RuCo2PtAl4 [R-3m] by optB88-vdW -> density of states within about 0.4 eV of the Fermi level 0.445 states/eV per atom